{"formula": "rhombohedral SrMg2Sb2O8", "sg": "No. 148", "xc": "mBEEF", "hole effective mass (harmonic mean over directions) [mₑ]": 2.912}
{"formula": "trigonal Cr2S3Se", "sg": "No. 156", "xc": "HSE06+D3(BJ)", "calculated bandgap energy [eV]": 0.65}
{"formula": "Ca2Ir4InGe3", "sg": "P-4m2", "case": "-1.2% uniaxial strain along [001]", "xc": "r²SCAN", "V/N [Å³/atom]": 18.6}
{"formula": "tetragonal BaAl2S4", "sg": "No. 97", "xc": "GGA-PBEsol", "lowest optical phonon frequency at Γ (imaginary shown as negative) [cm⁻¹]": 45.62}